First-principles data

Within DFT (r2SCAN), trigonal AlBNP (P3m1) is found to have a harmonic mean of the directional hole effective masses of 0.376 m0.